Simulation summary

C30H30Gd2N2O16 (P-1) by r2SCAN+rVV10 shifted to the HSE06 gap → photon energy hν at the 1 per micron onset of direct absorption 4.45 eV, computed offset of the absorption onset above the band gap 0.03 eV, photon energy hν at the 10 per micron onset of direct absorption 4.81 eV, direct contribution to the absorption coefficient at 589 nm 0.00 per μm, ideal solar cell efficiency for a 0.5 μm thick absorber with direct absorption only 0.0 %
NaMnBrCl2 (Cmcm) by r2SCAN+U shifted to the HSE06 gap → photon energy hν at the 1 per micron onset of direct absorption 5.29 eV, computed offset of the absorption onset above the band gap 0.49 eV, photon energy hν at the 10 per micron onset of direct absorption 5.53 eV, direct contribution to the absorption coefficient at 589 nm 0.00 per μm, ideal solar cell efficiency for a 0.5 μm thick absorber with direct absorption only 0.0 %
C7H3NO6U (P212121) by r2SCAN+rVV10 shifted to the HSE06 gap → photon energy hν at the 1 per micron onset of direct absorption 4.75 eV, computed offset of the absorption onset above the band gap 0.06 eV, photon energy hν at the 10 per micron onset of direct absorption 5.23 eV, direct contribution to the absorption coefficient at 589 nm 0.00 per μm, ideal solar cell efficiency for a 0.5 μm thick absorber with direct absorption only 0.0 %
Zn2NCl (Pna21) by r2SCAN shifted to the HSE06 gap → photon energy hν at the 1 per micron onset of direct absorption 3.83 eV, computed offset of the absorption onset above the band gap 0.22 eV, photon energy hν at the 10 per micron onset of direct absorption 4.86 eV, direct contribution to the absorption coefficient at 589 nm 0.00 per μm, ideal solar cell efficiency for a 0.5 μm thick absorber with direct absorption only 0.3 %
RbSrVF6 (Imma) by r2SCAN+U shifted to the HSE06 gap → photon energy hν at the 1 per micron onset of direct absorption 6.30 eV, computed offset of the absorption onset above the band gap 2.43 eV, photon energy hν at the 10 per micron onset of direct absorption 7.41 eV, direct contribution to the absorption coefficient at 589 nm 0.00 per μm, ideal solar cell efficiency for a 0.5 μm thick absorber with direct absorption only 0.0 %
CsBiBrF3 (C2/m) by r2SCAN shifted to the HSE06 gap → photon energy hν at the 1 per micron onset of direct absorption 5.16 eV, computed offset of the absorption onset above the band gap 0.29 eV, photon energy hν at the 10 per micron onset of direct absorption 5.31 eV, direct contribution to the absorption coefficient at 589 nm 0.00 per μm, ideal solar cell efficiency for a 0.5 μm thick absorber with direct absorption only 0.0 %
(SOF3)(AsF6) (Pnma) by r2SCAN+rVV10 shifted to the HSE06 gap → photon energy hν at the 1 per micron onset of direct absorption 8.02 eV, computed offset of the absorption onset above the band gap 0.69 eV, photon energy hν at the 10 per micron onset of direct absorption 9.75 eV, direct contribution to the absorption coefficient at 589 nm 0.00 per μm, ideal solar cell efficiency for a 0.5 μm thick absorber with direct absorption only 0.0 %
TlPr(SeO4)2 (R-3) by r2SCAN shifted to the HSE06 gap (remark: 4f levels left out) → photon energy hν at the 1 per micron onset of direct absorption 5.74 eV, computed offset of the absorption onset above the band gap 0.00 eV, photon energy hν at the 10 per micron onset of direct absorption 5.90 eV, direct contribution to the absorption coefficient at 589 nm 0.00 per μm, ideal solar cell efficiency for a 0.5 μm thick absorber with direct absorption only 0.0 %
KMgUCl6 (P-31c) by r2SCAN+U shifted to the HSE06 gap → photon energy hν at the 1 per micron onset of direct absorption 3.27 eV, computed offset of the absorption onset above the band gap 0.00 eV, photon energy hν at the 10 per micron onset of direct absorption 3.60 eV, direct contribution to the absorption coefficient at 589 nm 0.00 per μm, ideal solar cell efficiency for a 0.5 μm thick absorber with direct absorption only 2.4 %
TlZnRhF6 (Imma) by r2SCAN shifted to the HSE06 gap → photon energy hν at the 1 per micron onset of direct absorption 3.94 eV, computed offset of the absorption onset above the band gap 0.31 eV, photon energy hν at the 10 per micron onset of direct absorption 4.27 eV, direct contribution to the absorption coefficient at 589 nm 0.00 per μm, ideal solar cell efficiency for a 0.5 μm thick absorber with direct absorption only 0.1 %
CeHIBr (P-3m1) by r2SCAN+rVV10 shifted to the HSE06 gap → photon energy hν at the 1 per micron onset of direct absorption 3.84 eV, computed offset of the absorption onset above the band gap 0.02 eV, photon energy hν at the 10 per micron onset of direct absorption 6.12 eV, direct contribution to the absorption coefficient at 589 nm 0.00 per μm, ideal solar cell efficiency for a 0.5 μm thick absorber with direct absorption only 0.2 %
PbZrCl6 (C2/m) by r2SCAN+rVV10 shifted to the HSE06 gap → photon energy hν at the 1 per micron onset of direct absorption 4.09 eV, computed offset of the absorption onset above the band gap 0.03 eV, photon energy hν at the 10 per micron onset of direct absorption 4.18 eV, direct contribution to the absorption coefficient at 589 nm 0.00 per μm, ideal solar cell efficiency for a 0.5 μm thick absorber with direct absorption only 0.0 %
NdTaO4 (P2/c) by r2SCAN shifted to the HSE06 gap (remark: 4f levels left out) → photon energy hν at the 1 per micron onset of direct absorption 5.99 eV, computed offset of the absorption onset above the band gap 0.40 eV, photon energy hν at the 10 per micron onset of direct absorption 6.24 eV, direct contribution to the absorption coefficient at 589 nm 0.00 per μm, ideal solar cell efficiency for a 0.5 μm thick absorber with direct absorption only 0.0 %
Cs2BeGeO4 (Fddd) by r2SCAN shifted to the HSE06 gap → photon energy hν at the 1 per micron onset of direct absorption 6.04 eV, computed offset of the absorption onset above the band gap 0.47 eV, photon energy hν at the 10 per micron onset of direct absorption 6.77 eV, direct contribution to the absorption coefficient at 589 nm 0.00 per μm, ideal solar cell efficiency for a 0.5 μm thick absorber with direct absorption only 0.0 %
barium magnesium fluoride (BaMgF4) (Cmc21) by r2SCAN shifted to the HSE06 gap → photon energy hν at the 1 per micron onset of direct absorption 9.36 eV, computed offset of the absorption onset above the band gap 0.04 eV, photon energy hν at the 10 per micron onset of direct absorption 10.06 eV, direct contribution to the absorption coefficient at 589 nm 0.00 per μm, ideal solar cell efficiency for a 0.5 μm thick absorber with direct absorption only 0.0 %
NaZnScCl6 (P-31c) by r2SCAN+rVV10 shifted to the HSE06 gap → photon energy hν at the 1 per micron onset of direct absorption 5.36 eV, computed offset of the absorption onset above the band gap 0.03 eV, photon energy hν at the 10 per micron onset of direct absorption 5.45 eV, direct contribution to the absorption coefficient at 589 nm 0.00 per μm, ideal solar cell efficiency for a 0.5 μm thick absorber with direct absorption only 0.0 %